- Cd₃HgZn₂Te₆ (space group P1, No. 1): PET-MAD-S 1.6 (machine-learned potential) ΔHf -0.52 eV/atom
- TiWC (space group P3m1, No. 156), neutral missing Ti atom, 27-site supercell, all Δμ = 0 relative to the elemental phases: PET-MAD-S 1.6 (machine-learned potential) formation energy 4.80 eV
- InGa₃P₂As₂ (space group Fmm2, No. 42): GFN1-xTB (tight binding) average volume per atom 23.6 Å3/atom
- Hg₂Zn₃S₂Te₃ (space group Cm, No. 8), Cu incorporated on the Zn sublattice (site 1 of 3), 1-in-9 replacement: DFT-PBEsol a 7.258 Å, unit-cell parameter b 4.199 Å, lattice parameter c 17.62 Å, avg. dopant–NN distance (4 neighbors) 2.514 Å, atomic volume change ΔΩ/Ω0 -1.276 %
- Ti₅Ge₃ (space group P6₃/mcm, No. 193), neutral O interstitial, supercell of 32 atoms, under germanium-rich conditions: MACE-MPA-0 (machine-learned potential) formation energy -5.19 eV
- BiGaCS (space group R3m, No. 160), 2D form, 3L: PBE+D3(BJ) average distance from each atom to its closest neighbor 2.138 Å, vertical height h between the lowest and highest atoms 20.04 Å, mean interlayer d-spacing 7.986 Å
- LaIrP (space group I41md), (110) surface, 7.3 Å film: DFT-PBE work function 3.43 eV
- ordered Sc₀.₈Al₀.₂N (space group C2/m, No. 12), neutral missing Sc atom (site 1 of 2), simulation box of 30 atoms: DFT-PBEsol calculated width of the largest electronic gap close to EF 0.708 eV, calculated energy gap between occupied and unoccupied states 0.000 eV
- Co₃Pd₂ (110) surface (space group I4/mmm, No. 139), 3.7 Å thick layer: DFT-PBEsol average distance from each atom to its closest neighbor 2.355 Å, slab thickness between the outermost nuclei 1.995 Å, shortest interatomic contact 2.238 Å
- ZnSnBr₆, Al incorporated on the Sn sublattice in a sheet, 1-in-4 replacement: HSEsol electron affinity χ 7.61 eV
- rutile CrO2 (space group P42/mnm), (001) surface, 5.8 Å film: MACE-MPA-0 (machine-learned potential) γ_surf 1.25 J m⁻²
- Ta2NbC3 (space group P-3m1), neutral Ta-on-Nb antisite, 24-atom cell, from the pure elements: LAK (remark: doubtful: it includes the strain energy of another functional's geometry) formation energy -0.07 eV